{"formula": "Ta2O5", "sg": "Pbam", "xc": "DFT (PBEsol)", "energy relative to the I4/mmm structure [meV/atom]": -55.48}
{"formula": "Nb2O5 (niobium pentoxide)", "sg": "Pmmn", "xc": "DFT (PBEsol)", "energy relative to the I4/mmm structure [meV/atom]": -136.2}